epsilon-Hf<sub>3</sub>N<sub>2</sub>, (0001) slab | r2SCAN meta-GGA | molecular H<sub>2</sub>O adsorption energy (DFT, r2SCAN): -0.94 eV
AuCu<sub>4</sub>Er in F-43m, #216, (1 1 1) slab | r2SCAN meta-GGA | molecular H<sub>2</sub>O adsorption energy (DFT, r2SCAN): -0.99 eV
copper disulfide (CuS<sub>2</sub>) in Pnnm, #58, (0 1 0) slab | r2SCAN meta-GGA | molecular H<sub>2</sub>O adsorption energy (DFT, r2SCAN): -0.37 eV
Co<sub>19</sub>Si<sub>8</sub>B<sub>4</sub> in C2, #5, (1 1 0) slab | r2SCAN meta-GGA | molecular H<sub>2</sub>O adsorption energy (DFT, r2SCAN): -0.63 eV
zinc blende aluminum antimonide, (1 1 0) slab | r2SCAN meta-GGA | molecular H<sub>2</sub>O adsorption energy (DFT, r2SCAN): -1.13 eV
Mn<sub>4</sub>Li<sub>2</sub>N<sub>3</sub> in P2<sub>1</sub>/c, #14, (1 0 0) slab | r2SCAN meta-GGA | molecular H<sub>2</sub>O adsorption energy (DFT, r2SCAN): -0.98 eV
Zn<sub>2</sub>AuAg in Fm-3m, #225, (1 1 0) slab | r2SCAN meta-GGA | molecular H<sub>2</sub>O adsorption energy (DFT, r2SCAN): -0.32 eV
Co<sub>4</sub>Fe<sub>3</sub>Si in I4/mmm, #139, (1 1 4) slab | r2SCAN meta-GGA | molecular H<sub>2</sub>O adsorption energy (DFT, r2SCAN): -0.58 eV
C11b Pd<sub>2</sub>Hf, (0 0 1) slab | r2SCAN meta-GGA | molecular H<sub>2</sub>O adsorption energy (DFT, r2SCAN): -0.48 eV
Sn<sub>4</sub>AlPt<sub>15</sub> in P4/mmm, #123, (1 1 5) slab | r2SCAN meta-GGA | molecular H<sub>2</sub>O adsorption energy (DFT, r2SCAN): -0.64 eV
InNi<sub>2</sub>Th in Pmma, #51, (0 0 1) slab | r2SCAN meta-GGA | molecular H<sub>2</sub>O adsorption energy (DFT, r2SCAN): -0.69 eV
Rh<sub>3</sub>Ni<sub>3</sub>Ti<sub>2</sub> in Pmmm, #47, (1 1 2) slab | r2SCAN meta-GGA | molecular H<sub>2</sub>O adsorption energy (DFT, r2SCAN): -0.84 eV
copper thiochromite (CuCr<sub>2</sub>S<sub>4</sub>) in Fd-3m, #227, (1 0 0) slab | r2SCAN meta-GGA | molecular H<sub>2</sub>O adsorption energy (DFT, r2SCAN): -0.83 eV
CuHfGe<sub>2</sub> in P4/nmm, #129, (0 0 1) slab | r2SCAN meta-GGA | molecular H<sub>2</sub>O adsorption energy (DFT, r2SCAN): -0.92 eV
Pd<sub>5</sub>B in P2<sub>1</sub>/c, #14, (1 1 0) slab | r2SCAN meta-GGA | molecular H<sub>2</sub>O adsorption energy (DFT, r2SCAN): -0.68 eV
Ga<sub>7</sub>Mn<sub>9</sub> in P4mm, #99, (1 0 1) slab | r2SCAN meta-GGA | molecular H<sub>2</sub>O adsorption energy (DFT, r2SCAN): -0.52 eV